| compound | symmetry | case | method | remark | result |
|---|---|---|---|---|---|
| GeMn₂Pt | P4/mmm | - | HSE06 | - | lowest optical phonon frequency at Γ (imaginary shown as negative) 86.04 1/cm |
| r-BN | R3m | -1.5% uniaxial strain along [11-20] | rev-vdW-DF2 | - | lowest optical phonon frequency at Γ (imaginary shown as negative) 738.2 1/cm |
| C₄HfSiV₂ | P3m1 | using the HfCr₂SiC₄ cell parameters | r2SCAN | - | lowest optical phonon frequency at Γ (imaginary shown as negative) 87.00 1/cm |
| AgCsPo | P4/nmm | (001) biaxial strain, ε = +1% | HSE06 | - | lowest optical phonon frequency at Γ (imaginary shown as negative) 23.57 1/cm |
| C₃Mo₄TaV | P3m1 | - | PET-OMat-S (machine-learned potential) | - | lowest optical phonon frequency at Γ (imaginary shown as negative) 58.04 1/cm |
| Cl₆Mo | P3̄1m | at 1.5 GPa | PET-OMAD-S+D3(BJ) (machine-learned potential) | - | lowest optical phonon frequency at Γ (imaginary shown as negative) 93.49 1/cm |
| Pt₂S₃Se₃Ta | P3m1 | - | HSE06+D3(BJ) | - | lowest optical phonon frequency at Γ (imaginary shown as negative) 31.78 1/cm |
| AlBN₂ | P3m1 | at 2.5 GPa | r2SCAN | - | lowest optical phonon frequency at Γ (imaginary shown as negative) 318.3 1/cm; orientation-averaged phonon thermal conductivity at 300 K 28.50 W/m-K; phonon thermal conductivity perpendicular to the c-axis at 300 K 22.04 W/m-K; κ_ph ∥ c at 300 K 41.41 W/m-K; average κ_L at 300 K (isotopically pure) 28.72 W/m-K |
| PdW₄ | Fmmm | - | r2SCAN | - | lowest optical phonon frequency at Γ (imaginary shown as negative) -61.56 1/cm |
| α-V2O5 | Pmmn | +4.5% uniaxial strain along [010], other dimensions held | MACE-MPA-0 (machine-learned potential) | doubtful: it relaxed to a cell whose proportions differ from the given one's by over 8% | lowest optical phonon frequency at Γ (imaginary shown as negative) 64.62 1/cm |
| B₂CaS₄ | Cccm | - | r2SCAN | - | lowest optical phonon frequency at Γ (imaginary shown as negative) 87.85 1/cm; orientation-averaged phonon thermal conductivity at 300 K 9.139 W/m-K; average κ_L at 300 K (isotopically pure) 9.489 W/m-K |
| Na2BaSrAs2 | P-4m2 | - | N12 | - | lowest optical phonon frequency at Γ (imaginary shown as negative) 54.01 1/cm |